DFT results

When an O atom (neighbours Ga at 1.82 Å (which has 3 O), Zn at 1.94 Å (4 O), In at 2.07 Å (5 O); 2.84 Å from the defect) at an O vacancy (charge 0; the missing O was bonded to 2 In and 1 Ga; nearest metals In at 1.7 Å, Ga at 1.7 Å, In at 1.8 Å, Zn at 3.4 Å and In at 3.8 Å) in InGaZnO4 (amorphous, low density, 4.75 g/cm³) (1 eV broadening applied, energy calibrant: measured ZnO peak) is calculated with r2SCAN with a full core hole (remark: not checked against measurements; a learned potential made the glass), the peak absorption cross section at the oxygen K edge (1st peak out of 4) is 0.90 Mb, the oxygen K-edge photoabsorption cross section at peak 2 of 4 is 0.98 Mb, the O K-edge XANES peak cross-section (peak 3 of 4) is 0.65 Mb and the photoabsorption cross-section σ at O K-edge peak 4 of 4 is 0.53 Mb.